Calculated properties

Compound  Space group  System  Method  Remark  Result
monoclinic YBi$_3$S$_4$Se$_2$  Pm  -  rVV10  -  hole mass (harmonic mean over directions) 0.421 m_e; shear modulus (Hill average) 19.72 GPa; Young's modulus (Hill average) 50.08 GPa; highest zone-centre vibration of the computed cell 248.9 cm⁻¹; energy of mixing from Bi2S2Se and Y2S2Se in the R-3m structure 4.660 meV/atom; Poisson's ratio (Hill average) 0.270
W3MoS3Se5  P3m1  -1% biaxial strain in the (0001) plane  PET-OMAD-S+D3(BJ) (machine-learned potential)  without LO-TO splitting  top optical phonon 425 cm⁻¹
trigonal ordered Ga$_{0.5}$Al$_{0.5}$N  P3m1  under biaxial strain of -1.2% in the (10$\bar{1}$0) plane  LC-ωPBE  -  theoretical smallest direct gap 9.774 eV
CaCdGe  P4/nmm  -  r²SCAN  without LO-TO splitting  top optical phonon 186 cm⁻¹
Ag2ZnGeS4  No. 7  -  HSE  -  mean distance from Ge to its 4 nearest neighbours 2.229 Å
rhombohedral Pb$_4$SSe$_2$Te  R3m  -  PBE0  -  theoretical smallest direct gap 1.462 eV
cubic Ti$_6$PtAu  Pm$\bar{3}$  -  r²SCAN  -  density of states within about 0.2 eV of the Fermi level 1.051 states/eV per atom
hexagonal Sr$_2$AgAu$_3$Al$_6$  P$\bar{6}$m2  -  PET-OMAD-S (machine-learned potential)  -  transverse speed of sound in a polycrystal 2.435 km/s; elastic Debye temperature 299.7 K
Rb2Na2MgZn3As4  Fmm2  -  mBJ  -  mean electron mass 0.23 electron masses
orthorhombic NbMo$_2$Al$_9$  Fmmm  -  HISS  -  theoretical band gap 0.00 eV
HfTiMoPt  P4mm  -  HSE  -  energy of formation -0.67 eV per atom
hexagonal YTlSe$_2$  P6$_3$/mmc  -  MN15-L  -  mean electron mass 0.45 electron masses
monoclinic Lu$_2$Ti$_2$O$_7$  C2/m  uniaxial strain ε = +1.5% along [001]  r2SCAN+SOC  -  energy relative to the unstrained cell 1.275 meV/atom; uniaxial stress, positive in tension 1.948 GPa
Sr2HfPtO6  C2/m  +1.5% biaxial strain in the (001) plane  SOGGA11-X  -  theoretical smallest direct gap 5.847 eV
hexagonal InCu  P6$_3$/mmc  -  HSE  -  volume 19.2 Å³ per atom
rhombohedral AlB$_3$N$_3$Sb  R3m  -  MACE-MPA-0 (machine-learned potential)  -  elastic constant C44 18.31 GPa; Poisson's ratio (Hill average) 0.379
rhombohedral KNa$_2$Ag$_3$SbP  R3m  -  GGA-PBEsol  -  theoretical band gap 0.35 eV
monoclinic Cd$_3$Sc$_3$As$_3$SeS$_2$  Cm  -  BEEF-vdW  -  volume 28.5 Å³ per atom
Ta3NbAs4O4  P1  -  GGA-PBEsol  -  theoretical band gap 0.00 eV
trigonal As$_5$P$_3$  P3m1  uniaxial strain ε = +2% along [11$\bar{2}$0]  r2SCAN+D3(BJ)  -  lattice constant a 6.958 Å; lattice constant c 4.415 Å; density 4.144 g/cm³; mean distance to the nearest neighbour 2.382 Å; shortest distance from As to its first shell of neighbours 2.362 Å; longest distance from As to its first shell of neighbours 2.483 Å
CaIn2SiGe  C2/m  -  r²SCAN  -  theoretical band gap 0.00 eV
orthorhombic ordered In$_{0.8}$Al$_{0.2}$P  Imm2  -  GGA-PBEsol  doubtful  mean electronic relative permittivity 10.52; long-wavelength refractive index (mean over directions) 3.243
TiTa3Nb2C3  P3m1  -  AM05  -  theoretical band gap 0.00 eV
orthorhombic W$_3$Fe  Cmmm  -  HISS  -  lowest optical phonon at the zone centre (negative if imaginary) 88.30 cm⁻¹